DFT results

Task: estimate the HSE06@PBE result for a (010) slab of monoclinic barium tin sulfide (BaSnS2) (P21/c) (12.0 Å film).
Answer: calculated minimum direct band gap 2.508 eV
In experiments on bulk BaSnS2 (monoclinic, P21/c), the band gap is 2.4 eV.